Simulation summary

Calculations on C8H4F4N2O in P-1 with r2SCAN+rVV10 shifted to the HSE06 gap yield a static index of refraction (electronic only) of 1.73, an ion-clamped dielectric constant of 2.98, a n(589 nm) of 1.77, a long-wavelength refractive-index anisotropy of 0.500, a birefringence at 589 nm of 0.560 and an Abbe number of 23.

Calculations on Rb2NaAmI6 in R-3m with r2SCAN+rVV10 shifted to the HSE06 gap yield a static index of refraction (electronic only) of 1.87, an ion-clamped dielectric constant of 3.51, a n(589 nm) of 1.92, a long-wavelength refractive-index anisotropy of 0.034, a birefringence at 589 nm of 0.673 and a direct absorption edge (α = 1 μm⁻¹) of 1.85 eV.

Calculations on GaAlSe3 in Cmc2_1 with r2SCAN+rVV10 shifted to the HSE06 gap yield a static index of refraction (electronic only) of 2.65, an ion-clamped dielectric constant of 7.00, a n(589 nm) of 2.83, a long-wavelength refractive-index anisotropy of 0.218, a birefringence at 589 nm of 0.265 and a direct absorption edge (α = 1 μm⁻¹) of 2.92 eV.

With r2SCAN shifted to the HSE06 gap, we obtain for LiAgTiF6 in P-31c a static index of refraction (electronic only) of 1.61, an ion-clamped dielectric constant of 2.60, a n(589 nm) of 1.65, a long-wavelength refractive-index anisotropy of 0.013, a birefringence at 589 nm of 0.020 and an Abbe number of 25.

Calculations on FrWCl6 in C2/c with r2SCAN+U+rVV10 shifted to the HSE06 gap yield a static index of refraction (electronic only) of 2.08, an ion-clamped dielectric constant of 4.33, a n(589 nm) of 2.30, a long-wavelength refractive-index anisotropy of 0.048, a birefringence at 589 nm of 0.055 and a direct absorption edge (α = 1 μm⁻¹) of 1.50 eV.

Calculations on NaSrAuSe2 in P2/c with r2SCAN+rVV10 shifted to the HSE06 gap yield a static index of refraction (electronic only) of 2.32, an ion-clamped dielectric constant of 5.39, a n(589 nm) of 2.47, a long-wavelength refractive-index anisotropy of 0.293, a birefringence at 589 nm of 0.358 and an Abbe number of 12.

Calculations on K5H3Br2 in C2/m with r2SCAN+rVV10 shifted to the HSE06 gap yield a static index of refraction (electronic only) of 1.60, an ion-clamped dielectric constant of 2.55, a n(589 nm) of 1.63, a long-wavelength refractive-index anisotropy of 0.002, a birefringence at 589 nm of 0.002 and an Abbe number of 26.

With r2SCAN+U shifted to the HSE06 gap, we obtain for Ba2Fe2O5 in Imma a static index of refraction (electronic only) of 2.14, an ion-clamped dielectric constant of 4.56, a n(589 nm) of 2.23, a long-wavelength refractive-index anisotropy of 0.024, a birefringence at 589 nm of 0.028 and an Abbe number of 15.

With r2SCAN shifted to the HSE06 gap + spin-orbit coupling, we obtain for Tl2NpTa3O12 in R-3m a static index of refraction (electronic only) of 2.15, an ion-clamped dielectric constant of 4.64, a n(589 nm) of 2.26, a long-wavelength refractive-index anisotropy of 0.016, a birefringence at 589 nm of 0.035 and a direct absorption edge (α = 1 μm⁻¹) of 2.67 eV.

Calculations on CsInBr3 in P-1 with r2SCAN+rVV10 shifted to the HSE06 gap yield a static index of refraction (electronic only) of 1.81, an ion-clamped dielectric constant of 3.28, a n(589 nm) of 1.88, a long-wavelength refractive-index anisotropy of 0.072, a birefringence at 589 nm of 0.114 and an Abbe number of 16.

Calculations on Cs2Pb2Te2Se in C2/m with r2SCAN shifted to the HSE06 gap + spin-orbit coupling yield a static index of refraction (electronic only) of 2.92, an ion-clamped dielectric constant of 8.50, a n(589 nm) of 3.18, a long-wavelength refractive-index anisotropy of 0.554, a birefringence at 589 nm of 0.881 and a direct absorption edge (α = 1 μm⁻¹) of 1.14 eV.

With r2SCAN+U shifted to the HSE06 gap, we obtain for MnBO3 in C2/c a static index of refraction (electronic only) of 2.12, an ion-clamped dielectric constant of 4.49, a n(589 nm) of 2.36, a long-wavelength refractive-index anisotropy of 0.327, a birefringence at 589 nm of 0.498 and a direct absorption edge (α = 1 μm⁻¹) of 2.14 eV.

Calculations on InPSe2S2 in P1 with r2SCAN+rVV10 shifted to the HSE06 gap yield a static index of refraction (electronic only) of 2.48, an ion-clamped dielectric constant of 6.16, a n(589 nm) of 2.65, a long-wavelength refractive-index anisotropy of 0.116, a birefringence at 589 nm of 0.144 and an Abbe number of 11.

With r2SCAN+rVV10 shifted to the HSE06 gap, we obtain for PtP2Br8 in C2/m a static index of refraction (electronic only) of 2.04, an ion-clamped dielectric constant of 4.16, a n(589 nm) of 2.15, a long-wavelength refractive-index anisotropy of 0.210, a birefringence at 589 nm of 0.293 and a direct absorption edge (α = 1 μm⁻¹) of 2.65 eV.

With r2SCAN+U shifted to the HSE06 gap, we obtain for CrB2O4 in C2/c a static index of refraction (electronic only) of 1.78, an ion-clamped dielectric constant of 3.17, a n(589 nm) of 1.80, a long-wavelength refractive-index anisotropy of 0.056, a birefringence at 589 nm of 0.064 and an Abbe number of 51.

Calculations on Bi3(O2)(PO4)3 in C2 with r2SCAN shifted to the HSE06 gap yield a static index of refraction (electronic only) of 1.82, an ion-clamped dielectric constant of 3.32, a n(589 nm) of 1.85, a long-wavelength refractive-index anisotropy of 0.078, a birefringence at 589 nm of 0.082 and an Abbe number of 43.

With r2SCAN+U shifted to the HSE06 gap, we obtain for Ba4FeTa10O30 in Imm2 a static index of refraction (electronic only) of 2.16, an ion-clamped dielectric constant of 4.68, a n(589 nm) of 2.24, a long-wavelength refractive-index anisotropy of 0.053, a birefringence at 589 nm of 0.064 and a direct absorption edge (α = 1 μm⁻¹) of 3.99 eV.

With r2SCAN+rVV10 shifted to the HSE06 gap, we obtain for Cs2Na2NpS4 in C2/m a static index of refraction (electronic only) of 2.05, an ion-clamped dielectric constant of 4.19, a n(589 nm) of 2.14, a long-wavelength refractive-index anisotropy of 0.092, a birefringence at 589 nm of 0.119 and an Abbe number of 14.

Calculations on alpha-Ce(SO4)2·4H2O with r2SCAN+rVV10 shifted to the HSE06 gap yield a static index of refraction (electronic only) of 1.79, an ion-clamped dielectric constant of 3.21, a n(589 nm) of 1.93, a long-wavelength refractive-index anisotropy of 0.171, a birefringence at 589 nm of 0.269 and a direct absorption edge (α = 1 μm⁻¹) of 2.74 eV. Measurements on Ce(SO4)2(H2O)4 (phase not stated) find a refractive index of 1.689 (at 589 nm, middle principal value).

Calculations on K2ZnPo2 in Ibam with r2SCAN shifted to the HSE06 gap + spin-orbit coupling yield a static index of refraction (electronic only) of 2.50, an ion-clamped dielectric constant of 6.26, a n(589 nm) of 2.90, a long-wavelength refractive-index anisotropy of 0.187, a birefringence at 589 nm of 0.296 and a direct absorption edge (α = 1 μm⁻¹) of 1.50 eV.

Calculations on LiSrInAs2 in C2/m with r2SCAN+rVV10 shifted to the HSE06 gap yield a static index of refraction (electronic only) of 3.09, an ion-clamped dielectric constant of 9.55, a n(589 nm) of 3.47, a long-wavelength refractive-index anisotropy of 0.136, a birefringence at 589 nm of 0.402 and a direct absorption edge (α = 1 μm⁻¹) of 1.10 eV.

Calculations on Ac6NpO12 in R-3 with r2SCAN shifted to the HSE06 gap yield a static index of refraction (electronic only) of 1.97, an ion-clamped dielectric constant of 3.89, a n(589 nm) of 2.01, a long-wavelength refractive-index anisotropy of 0.032, a birefringence at 589 nm of 0.035 and an Abbe number of 32.

With r2SCAN+rVV10 shifted to the HSE06 gap, we obtain for CdBrCl in R3m a static index of refraction (electronic only) of 1.93, an ion-clamped dielectric constant of 3.71, a n(589 nm) of 1.97, a long-wavelength refractive-index anisotropy of 0.039, a birefringence at 589 nm of 0.042 and an Abbe number of 30.

With r2SCAN shifted to the HSE06 gap + spin-orbit coupling, we obtain for Bi7Ti4TaO21 in C2 a static index of refraction (electronic only) of 2.40, an ion-clamped dielectric constant of 5.75, a n(589 nm) of 2.49, a long-wavelength refractive-index anisotropy of 0.059, a birefringence at 589 nm of 0.070 and an Abbe number of 20.